Simulation summary

Within rev-vdW-DF2, the step in which adsorbed CH2C(CH)C(CH2)O and adsorbed O react to give adsorbed CH2C(C)C(CH2)O and adsorbed OH on Ru(10-11) (remark: not checked against measurements) is found to have a reaction energy with each species adsorbed separately of 0.11 eV.

Within DD-PBE0, interstitial H in amorphous In-Ga oxide (In:Ga = 1:2) (180-atom sample no. 8, Fermi level at the conduction band minimum, against ½H2) (remark: a learned potential made the glass; not checked against measurements) is found to have a formation energy at the most stable site in charge state +1 of -0.62 eV and a formation energy at the most stable site in charge state -1 (hydride only at charge -1) of 0.32 eV.

Within binary-encounter-Bethe (BEB) theory on Hartree-Fock orbitals with an ωB97M-V threshold, gaseous IrHCl (name: chlorohydridoiridium) (remark: not checked against measurements; Hartree-Fock's electronic state may differ from DFT's) is found to have a total electron-impact ionization cross section Q_ion(10 eV) of 0.107 Å², a total electron-impact ionization cross section Q_ion(12 eV) of 0.576 Å², a total electron-impact ionization cross section Q_ion(15 eV) of 1.88 Å², a total electron-impact ionization cross section Q_ion(20 eV) of 4.31 Å², a total electron-impact ionization cross section Q_ion(30 eV) of 7.27 Å² and a total electron-impact ionization cross section Q_ion(50 eV) of 9.48 Å².

an adlayer of ScCp on Sc/Si-terminated ScSi(010) (axes c < a < b) (surface cell area 1.6 nm²) was studied in r2SCAN+rVV10//rev-vdW-DF2 (remark: not checked against measurements; the program warned about an electronic state; may be too high, as it was run without spin), where its integral formation energy per adsorbate at 5.0 nm⁻², Sc(s)/CH4(g)/H2(g) references equals 4.79 eV.